Simulation summary

crystal	space group	case	method	mean Sn–neighbor distance (3 nearest neighbors) [angstrom]	mean Ge–neighbor distance (3 nearest neighbors) [angstrom]
SnGeS2	P2_1/c	2 + 2 superlattice	r2SCAN+rVV10	2.640	2.432